Relaxed structures from a DFT study of Hf on Si's site at the 30° Shockley partial in Si (Fd-3m)

They can include metastable forms and reference structures, such as a clean host or a free molecule. Learned potentials proposed many of the starting structures, and made any amorphous part.

The defect in the dipole's cell (HfSi575, charge -2), relaxed in r2SCAN:
576
Lattice="20.5541 -18.8822 0.9265 19.5229 18.8822 -0.7957 0 0 15.3992" pbc="T T T"
Si 11.984 6.649 -0.263
Si 11.988 9.028 -0.306
Si 27.565 9.823 -0.273
Si 16.493 5.888 -0.151
Si 25.375 6.674 -0.179
Si 25.358 9.022 -0.19
Si 14.228 9.811 -0.204
Si 14.252 12.178 -0.185
Si 16.548 3.532 -0.081
Si 23.219 3.535 -0.068
Si 23.164 5.887 -0.129
Si 18.718 6.669 -0.125
Si 18.7 9.026 -0.143
Si 20.924 9.809 -0.141
Si 20.935 12.165 -0.114
Si 16.493 12.956 -0.123
Si 23.155 12.95 -0.139
Si 16.551 15.316 -0.053
Si 23.192 15.306 -0.073
Si 21.014 2.742 -0.043
Si 18.795 16.106 -0.028
Si 18.922 -0.399 0.094
Si 14.556 0.387 0.082
Si 21.126 0.389 0.079
Si 16.852 -3.538 0.217
Si 23.566 -3.523 0.249
Si 19.061 -2.751 0.198
Si 12.384 -0.415 0.151
Hf 30.341 0.771 0.23
Si 12.431 -2.782 0.273
Si 25.804 -2.735 0.312
Si 28.098 -6.648 0.433
Si 10.291 -6.036 0.432
Si 10.29 -3.727 0.437
Si 30.32 -5.809 0.545
Si 30.345 -3.406 0.539
Si 8.05 -6.727 0.55
Si 5.878 -2.776 0.667
Si 32.623 -2.692 0.784
Si 5.952 -0.394 0.844
Si 3.786 0.408 0.932
Si 32.691 -0.315 1.04
Si 39.535 -0.407 1.06
Si 37.339 0.394 1.1
Si 4.064 2.763 1.158
Si 6.334 3.528 1.245
Si 6.379 5.893 1.326
Si 33.102 3.621 1.372
Si 33.142 5.953 1.449
Si 8.628 6.647 1.527
Si 30.914 2.874 1.639
Si 28.693 6.71 1.601
Si 28.689 9.05 1.622
Si 10.875 9.84 1.594
Si 9.189 -0.626 1.719
Si 10.951 2.691 1.683
Si 13.132 5.876 1.686
Si 26.499 5.886 1.73
Si 15.35 9.03 1.734
Si 24.249 9.801 1.744
Si 13.175 3.515 1.768
Si 26.551 3.529 1.79
Si 19.835 5.882 1.808
Si 15.362 6.668 1.759
Si 22.052 6.667 1.797
Si 22.032 9.019 1.781
Si 17.582 9.811 1.778
Si 24.252 12.15 1.768
Si 17.6 12.171 1.804
Si 19.831 12.955 1.82
Si 17.677 2.742 1.866
Si 24.346 2.749 1.852
Si 19.893 3.527 1.871
Si 19.882 15.312 1.889
Si 22.109 16.106 1.876
Si 22.272 -0.4 1.998
Si 11.249 0.365 2.047
Si 17.809 0.39 2.016
Si 24.473 0.398 1.979
Si 17.959 -16.118 2.072
Si 20.186 -15.318 2.066
Si 20.244 -12.959 2.145
Si 20.191 -3.535 2.13
Si 15.736 -2.757 2.141
Si 22.409 -2.751 2.144
Si 15.605 -0.403 2.053
Si 15.827 -12.151 2.185
Si 22.476 -12.169 2.169
Si 15.83 -9.804 2.222
Si 22.504 -9.805 2.205
Si 18.046 -9.023 2.193
Si 18.027 -6.672 2.188
Si 24.75 -6.641 2.246
Si 13.578 -5.909 2.245
Si 20.244 -5.888 2.185
Si 13.537 -3.556 2.2
Si 11.388 -9.068 2.339
Si 24.74 -9.014 2.259
Si 26.99 -5.821 2.331
Si 27.01 -3.43 2.279
Si 9.174 -2.886 2.328
Si 29.201 -9.853 2.416
Si 11.38 -6.729 2.368
Si 31.442 -6.662 2.49
Si 6.942 -5.958 2.494
Si 6.964 -3.619 2.543
Si 29.277 -2.587 2.472
Si 29.617 -0.181 2.603
Si 33.688 -5.899 2.652
Si 33.73 -3.534 2.712
Si 7.255 0.362 2.695
Si 35.987 -2.764 2.796
Si 2.712 -0.407 2.85
Si 0.52 0.398 2.895
Si 36.14 -0.393 2.97
Si 33.929 0.406 2.993
Si 7.48 2.703 3.153
Si 34.152 2.762 3.261
Si 32.024 6.703 3.398
Si 9.751 3.431 3.542
Si 29.766 3.674 3.518
Si 9.753 5.822 3.484
Si 29.79 5.989 3.522
Si 11.989 9.025 3.544
Si 11.988 6.646 3.586
Si 14.225 9.817 3.647
Si 27.581 9.806 3.575
Si 14.317 2.732 3.734
Si 27.63 2.746 3.734
Si 16.489 5.882 3.699
Si 23.175 5.883 3.718
Si 18.714 6.667 3.725
Si 25.387 6.671 3.664
Si 18.699 9.024 3.704
Si 25.366 9.022 3.655
Si 20.924 9.809 3.708
Si 14.243 12.187 3.665
Si 20.94 12.166 3.733
Si 16.484 12.961 3.727
Si 23.164 12.952 3.708
Si 21.024 2.742 3.804
Si 16.542 3.524 3.771
Si 23.231 3.53 3.778
Si 16.534 15.323 3.795
Si 23.213 15.309 3.772
Si 18.774 16.109 3.823
Si 18.959 -0.398 3.934
Si 25.568 -0.398 3.921
Si 21.161 0.39 3.919
Si 27.757 0.386 3.935
Si 21.271 -16.117 3.983
Si 16.852 -15.325 4.011
Si 23.515 -15.323 4.016
Si 19.067 -2.752 4.045
Si 14.448 0.383 3.96
Si 16.907 -12.967 4.093
Si 23.577 -12.964 4.096
Si 19.129 -12.178 4.077
Si 19.148 -9.82 4.114
Si 21.374 -9.035 4.126
Si 21.362 -6.678 4.116
Si 16.91 -5.896 4.114
Si 16.859 -3.543 4.065
Si 23.542 -3.539 4.088
Si 12.424 -2.778 4.13
Si 25.762 -2.742 4.141
Si 12.235 -0.432 4.054
Si 25.819 -12.189 4.167
Si 12.509 -9.845 4.233
Si 25.848 -9.822 4.196
Si 14.714 -9.036 4.158
Si 14.699 -6.686 4.158
Si 23.588 -5.895 4.151
Si 28.085 -9.041 4.314
Si 28.098 -6.663 4.279
Si 10.248 -5.917 4.289
Si 10.232 -3.555 4.301
Si 8.049 -6.729 4.401
Si 30.342 -5.881 4.407
Si 30.369 -3.515 4.381
Si 5.919 -2.795 4.51
Si 6.131 -0.432 4.633
Si 32.634 -2.753 4.656
Si 3.922 0.39 4.735
Si 30.73 0.442 4.745
Si 32.875 -0.404 4.94
Si 39.44 -0.401 4.915
Si 37.226 0.396 4.951
Si 4.083 2.754 4.996
Si 6.347 3.517 5.078
Si 33.074 3.567 5.217
Si 6.386 5.886 5.166
Si 30.879 2.746 5.322
Si 33.114 5.914 5.301
Si 8.632 6.644 5.372
Si 10.925 2.676 5.55
Si 13.123 5.866 5.54
Si 28.696 6.706 5.483
Si 28.69 9.046 5.492
Si 10.879 9.824 5.454
Si 13.16 3.499 5.623
Si 26.529 3.553 5.645
Si 26.492 5.903 5.591
Si 15.356 6.661 5.608
Si 22.055 6.665 5.641
Si 15.349 9.024 5.58
Si 22.032 9.017 5.627
Si 17.582 9.808 5.625
Si 24.249 9.798 5.589
Si 24.249 12.146 5.619
Si 17.602 12.169 5.646
Si 17.682 2.743 5.712
Si 24.337 2.746 5.715
Si 19.897 3.528 5.717
Si 19.838 5.882 5.654
Si 19.833 12.955 5.663
Si 19.887 15.313 5.727
Si 22.116 16.109 5.712
Si 17.831 0.391 5.839
Si 24.466 0.393 5.841
Si 17.928 -16.122 5.923
Si 20.163 -15.326 5.916
Si 15.635 -0.405 5.859
Si 22.265 -0.401 5.867
Si 28.881 -0.398 5.89
Si 20.229 -12.968 5.994
Si 15.806 -12.178 6.033
Si 22.46 -12.181 6.02
Si 18.036 -9.036 6.044
Si 18.02 -6.681 6.04
Si 20.238 -5.895 6.035
Si 13.543 -3.56 6.048
Si 20.186 -3.539 5.982
Si 15.741 -2.758 5.983
Si 22.404 -2.754 5.993
Si 11.102 0.346 5.996
Si 15.818 -9.824 6.072
Si 22.486 -9.822 6.055
Si 24.719 -9.043 6.109
Si 24.712 -6.683 6.092
Si 13.582 -5.913 6.087
Si 26.907 -3.536 6.103
Si 11.389 -9.074 6.162
Si 11.384 -6.736 6.168
Si 26.943 -5.897 6.174
Si 29.135 -2.73 6.203
Si 29.201 -9.856 6.265
Si 6.938 -5.963 6.348
Si 9.149 -2.874 6.306
Si 31.451 -6.685 6.358
Si 6.948 -3.625 6.42
Si 33.69 -5.904 6.52
Si 33.735 -3.535 6.596
Si 2.755 -0.402 6.635
Si 7.099 0.393 6.645
Si 35.99 -2.767 6.664
Si 0.553 0.398 6.685
Si 36.116 -0.398 6.884
Si 9.149 -0.621 6.961
Si 33.898 0.417 6.954
Si 7.452 2.723 7.023
Si 34.137 2.774 7.125
Si 32.02 6.704 7.249
Si 29.837 3.509 7.342
Si 9.746 5.828 7.338
Si 9.736 3.44 7.397
Si 29.825 5.878 7.362
Si 11.986 6.642 7.441
Si 11.992 9.019 7.401
Si 27.568 9.816 7.422
Si 16.494 5.886 7.547
Si 25.374 6.679 7.516
Si 25.358 9.025 7.507
Si 14.23 9.807 7.497
Si 14.257 12.173 7.516
Si 14.331 2.732 7.58
Si 27.639 2.762 7.568
Si 16.55 3.531 7.618
Si 23.219 3.532 7.63
Si 23.166 5.885 7.569
Si 18.719 6.668 7.572
Si 18.7 9.025 7.552
Si 20.924 9.809 7.555
Si 20.935 12.165 7.581
Si 16.497 12.953 7.575
Si 23.155 12.951 7.556
Si 16.558 15.313 7.643
Si 23.192 15.307 7.622
Si 21.014 2.741 7.657
Si 18.799 16.107 7.669
Si 21.278 -16.118 7.82
Si 18.925 -0.4 7.792
Si 25.59 -0.403 7.779
Si 14.557 0.386 7.782
Si 21.131 0.388 7.773
Si 27.778 0.417 7.761
Si 16.843 -15.324 7.871
Si 23.523 -15.328 7.853
Si 16.901 -12.967 7.945
Si 23.579 -12.969 7.938
Si 19.125 -12.18 7.928
Si 16.851 -3.542 7.916
Si 23.532 -3.542 7.94
Si 19.06 -2.753 7.896
Si 12.385 -0.415 7.851
Si 25.823 -12.199 8.012
Si 19.146 -9.823 7.964
Si 25.846 -9.83 8.044
Si 14.708 -9.041 8.008
Si 21.371 -9.038 7.976
Si 14.689 -6.69 8.009
Si 21.358 -6.68 7.968
Si 16.901 -5.897 7.965
Si 23.583 -5.899 8.002
Si 12.432 -2.782 7.973
Si 25.754 -2.752 7.989
Si 12.493 -9.829 8.082
Si 28.086 -6.668 8.127
Si 10.292 -6.037 8.13
Si 10.291 -3.728 8.136
Si 28.084 -9.046 8.165
Si 8.052 -6.732 8.248
Si 30.322 -5.85 8.237
Si 30.318 -3.462 8.193
Si 5.877 -2.774 8.362
Si 32.593 -2.726 8.516
Si 5.951 -0.393 8.534
Si 3.785 0.409 8.617
Si 39.536 -0.406 8.738
Si 37.34 0.397 8.772
Si 32.808 -0.378 8.918
Si 4.063 2.763 8.854
Si 6.333 3.528 8.943
Si 6.379 5.893 9.025
Si 33.108 3.603 9.1
Si 33.13 5.942 9.155
Si 8.628 6.647 9.227
Si 30.899 2.869 9.33
Si 28.7 6.701 9.287
Si 28.691 9.044 9.318
Si 10.875 9.84 9.298
Si 9.186 -0.624 9.417
Si 10.951 2.692 9.383
Si 13.133 5.875 9.39
Si 26.494 5.909 9.431
Si 15.354 9.027 9.434
Si 24.246 9.807 9.439
Si 13.175 3.513 9.469
Si 26.531 3.56 9.485
Si 19.835 5.883 9.506
Si 15.364 6.666 9.458
Si 22.051 6.668 9.493
Si 22.031 9.021 9.478
Si 17.586 9.808 9.476
Si 17.606 12.167 9.501
Si 24.25 12.154 9.465
Si 19.835 12.953 9.517
Si 17.678 2.742 9.566
Si 24.338 2.748 9.558
Si 19.894 3.528 9.571
Si 19.89 15.31 9.585
Si 22.115 16.106 9.572
Si 22.261 -0.401 9.706
Si 28.822 -0.389 9.703
Si 11.248 0.366 9.746
Si 17.812 0.391 9.715
Si 24.458 0.395 9.681
Si 17.956 -16.118 9.765
Si 20.183 -15.322 9.76
Si 20.238 -12.965 9.841
Si 20.186 -3.538 9.833
Si 15.738 -2.757 9.841
Si 22.402 -2.753 9.846
Si 15.607 -0.404 9.752
Si 15.82 -12.161 9.888
Si 22.469 -12.181 9.867
Si 15.824 -9.812 9.922
Si 22.489 -9.821 9.904
Si 18.041 -9.03 9.893
Si 18.023 -6.677 9.888
Si 24.713 -6.68 9.943
Si 13.578 -5.91 9.944
Si 20.24 -5.892 9.885
Si 13.538 -3.557 9.899
Si 30.891 0.607 9.927
Si 11.389 -9.069 10.036
Si 24.722 -9.042 9.958
Si 26.943 -5.891 10.027
Si 26.901 -3.529 9.954
Si 9.173 -2.885 10.026
Si 29.2 -9.853 10.118
Si 11.38 -6.729 10.066
Si 29.126 -2.713 10.055
Si 31.446 -6.66 10.193
Si 6.941 -5.955 10.188
Si 6.962 -3.616 10.239
Si 33.697 -5.908 10.357
Si 33.742 -3.543 10.422
Si 7.249 0.363 10.392
Si 36.011 -2.775 10.5
Si 2.725 -0.406 10.537
Si 0.539 0.4 10.575
Si 36.285 -0.417 10.697
Si 34.117 0.387 10.761
Si 7.478 2.704 10.853
Si 34.201 2.764 10.971
Si 32.031 6.714 11.103
Si 9.75 3.431 11.241
Si 29.788 3.709 11.23
Si 9.752 5.824 11.185
Si 29.792 6.021 11.228
Si 11.988 9.032 11.249
Si 11.986 6.65 11.288
Si 14.228 9.811 11.347
Si 27.578 9.815 11.265
Si 14.318 2.731 11.434
Si 27.641 2.794 11.409
Si 16.49 5.882 11.399
Si 23.171 5.89 11.417
Si 18.715 6.667 11.424
Si 25.379 6.691 11.359
Si 18.7 9.024 11.405
Si 25.361 9.037 11.353
Si 20.924 9.81 11.407
Si 14.252 12.178 11.367
Si 20.941 12.167 11.433
Si 16.494 12.951 11.427
Si 23.164 12.953 11.408
Si 21.022 2.744 11.507
Si 16.542 3.525 11.47
Si 23.228 3.536 11.479
Si 16.553 15.309 11.495
Si 23.214 15.31 11.472
Si 18.792 16.106 11.521
Si 18.958 -0.396 11.638
Si 25.534 -0.393 11.645
Si 21.16 0.391 11.625
Si 27.7 0.436 11.563
Si 21.277 -16.115 11.677
Si 16.885 -15.315 11.717
Si 23.519 -15.321 11.713
Si 19.07 -2.75 11.749
Si 14.448 0.383 11.659
Si 16.92 -12.958 11.794
Si 23.579 -12.962 11.795
Si 19.14 -12.172 11.777
Si 19.152 -9.815 11.814
Si 21.376 -9.032 11.827
Si 21.361 -6.675 11.819
Si 16.913 -5.894 11.815
Si 16.861 -3.541 11.767
Si 23.538 -3.536 11.794
Si 12.424 -2.777 11.828
Si 25.759 -2.739 11.847
Si 12.235 -0.432 11.753
Si 25.822 -12.187 11.868
Si 12.513 -9.835 11.933
Si 25.849 -9.819 11.896
Si 14.718 -9.03 11.858
Si 14.701 -6.681 11.858
Si 23.587 -5.894 11.854
Si 28.088 -9.035 12.017
Si 28.095 -6.655 11.978
Si 10.248 -5.914 11.986
Si 10.231 -3.553 11.999
Si 30.34 -3.44 12.041
Si 8.046 -6.722 12.095
Si 30.331 -5.832 12.086
Si 5.919 -2.794 12.209
Si 32.635 -2.737 12.345
Si 6.128 -0.431 12.333
Si 3.919 0.392 12.436
Si 30.949 0.605 12.412
Si 39.519 -0.408 12.616
Si 33.022 -0.406 12.675
Si 37.339 0.4 12.658
Si 4.083 2.756 12.697
Si 6.347 3.52 12.779
Si 33.157 3.609 12.929
Si 6.388 5.889 12.867
Si 33.147 5.949 13.002
Si 30.954 2.869 13.065
Si 8.633 6.651 13.073
Si 10.873 9.854 13.149
Si 10.924 2.676 13.249
Si 13.123 5.867 13.239
Si 28.684 6.745 13.171
Si 28.685 9.077 13.187
Si 13.159 3.499 13.322
Si 26.532 3.582 13.324
Si 26.487 5.926 13.281
Si 15.357 6.66 13.308
Si 22.053 6.668 13.342
Si 15.35 9.023 13.282
Si 22.031 9.019 13.329
Si 17.583 9.807 13.327
Si 24.247 9.801 13.293
Si 24.248 12.148 13.322
Si 28.97 -0.342 13.405
Si 17.681 2.744 13.412
Si 24.342 2.759 13.415
Si 19.895 3.53 13.418
Si 19.837 5.884 13.355
Si 17.605 12.167 13.351
Si 19.836 12.954 13.366
Si 19.891 15.311 13.432
Si 22.12 16.109 13.416
Si 17.828 0.393 13.54
Si 17.962 -16.114 13.626
Si 20.187 -15.316 13.618
Si 15.634 -0.403 13.559
Si 22.262 -0.396 13.577
Si 24.459 0.409 13.562
Si 20.243 -12.958 13.695
Si 15.833 -12.153 13.735
Si 22.472 -12.17 13.72
Si 18.048 -9.023 13.745
Si 18.027 -6.671 13.743
Si 20.246 -5.887 13.739
Si 13.543 -3.557 13.747
Si 20.194 -3.533 13.687
Si 15.741 -2.756 13.683
Si 22.414 -2.747 13.704
Si 11.099 0.346 13.695
Si 15.831 -9.805 13.773
Si 22.497 -9.809 13.755
Si 24.731 -9.026 13.81
Si 24.729 -6.661 13.794
Si 13.583 -5.908 13.786
Si 26.936 -3.495 13.805
Si 11.39 -9.062 13.859
Si 11.384 -6.727 13.866
Si 26.964 -5.867 13.879
Si 29.173 -2.669 13.914
Si 29.202 -9.847 13.967
Si 6.937 -5.962 14.047
Si 9.148 -2.874 14.006
Si 31.441 -6.641 14.051
Si 6.946 -3.624 14.12
Si 33.695 -5.9 14.21
Si 33.742 -3.537 14.282
Si 2.768 -0.403 14.349
Si 7.094 0.392 14.348
Si 36.006 -2.77 14.351
Si 0.572 0.398 14.408
Si 36.235 -0.41 14.561
Si 9.146 -0.621 14.663
Si 34.049 0.381 14.657
Si 7.45 2.722 14.723
Si 34.18 2.757 14.83
Si 32.042 6.729 14.946
Si 9.746 5.829 15.037
Si 9.735 3.441 15.097
Si 29.847 3.625 15.064
Si 29.827 5.968 15.051
Si 27.654 2.79 15.227
Si 14.33 2.733 15.279
Si 27.804 0.45 15.415
Si 21.287 -16.115 15.526
Si 25.624 -0.394 15.48
Si 16.869 -15.315 15.572
Si 23.529 -15.323 15.557
Si 16.917 -12.958 15.647
Si 23.585 -12.962 15.641
Si 19.139 -12.17 15.628
Si 25.827 -12.19 15.714
Si 19.157 -9.812 15.665
Si 25.853 -9.818 15.745
Si 14.714 -9.03 15.708
Si 21.382 -9.025 15.678
Si 14.691 -6.681 15.709
Si 21.374 -6.667 15.67
Si 16.904 -5.891 15.665
Si 23.604 -5.881 15.706
Si 12.497 -9.809 15.78
Si 28.089 -9.031 15.868
